DFT results

formula & symmetry & case & experiment & functional & remark & result \\
\hline
NiCu2 & C2/m & (100) surface, 7.6 Å film & - & LDA & - & WF 4.32 eV \\
S3Sn2Te & R-3m, rhombohedral & - & - & PET-OMAD-S+D3(BJ) (machine-learned potential) & - & V/N 23.7 Å³/atom \\
(001) Mg2O3Zn surface & C2/m, monoclinic & slab thickness = 11.3 Å & - & vdW-DF-C09 & - & ionisation energy 5.56 eV \\
MoN3W2 & R32, rhombohedral & neutral N-site vacancy, supercell size: 24 atoms, reference: pure elements & - & PET-MAD-S 1.6 (machine-learned potential) & - & formation enthalpy 0.85 eV \\
Se7TeW4 & Pm, monoclinic & - & - & PBE+D3(BJ) & - & formation enthalpy -0.48 eV per atom \\
NbPtS2Se4Sn & - & free-standing 2D crystal & - & SCAN & doubtful & DOS within ~0.4 eV of E_F 0.357 states/eV per atom \\
(010) monoclinic O2Zr surface & P2_1/c, monoclinic & slab thickness = 7.8 Å & O2Zr (monoclinic, P21/c): mean surface energy 1.9 J/m² (surface enthalpy, derived from experimental data) & PET-OMAD-S (machine-learned potential) & - & surface energy σ 2.45 J m⁻² \\
TaVNb2O10 & P1 & - & - & r2SCAN & - & effective mass of electrons 1.66 m_e \\
Ga2InLa3Pt3 & Amm2, orthorhombic & - & - & rev-vdW-DF2 & doubtful: it includes the strain energy of another functional's geometry & ΔE_mix vs. P-62m LaPtIn and P-62m LaPtGa 3.111 meV per atom \\
TiPdAlAs & Pmn21 & (100) surface, 9.0 Å film & - & PBE & - & avg. NN distance r_NN 2.505 Å; separation of the film's two opposite outermost atomic planes 7.293 Å; minimum nearest-neighbour distance 2.426 Å \\
AlAs6Ga3In2 & Pm, monoclinic & neutral As-on-In antisite (site 1 of 2), simulation box of 24 atoms & - & LDA & - & computed electronic gap between occupied and empty levels 0.000 eV \\
AsGa3P2 & Cm, monoclinic & S on the As site (site 2 of 2), 1 in every 6 substituted & - & r2SCAN & - & computed widest gap in the density of states around E_F 1.582 eV; computed electronic gap between occupied and empty levels 0.000 eV \\